Computed values

Compound, Space group, Theory, Bulk elastic modulus [GPa]
NbNiCuAl, F-43m, DFT (PBEsol), 183
V2Ta2CN, "P-3m1, #164", HSE06 hybrid DFT, 263
NiFeZr4, "P4/mmm, #123", PET-OMat-S (machine-learned potential), 113
MgBaS2, "Pmmn, #59", vdW-DF3-opt1, 54
PdPtZr6, "Pm-3, #200", EAM (force field), 111
Al2Ni3Y, "Cmmm, #65", DFT (PBEsol), 137
GaNiPtHf, "P-6m2, #187", PET-OMat-S (machine-learned potential), 166
SnNiBaSb, "Cmcm, #63", MACE-MPA-0 (machine-learned potential), 53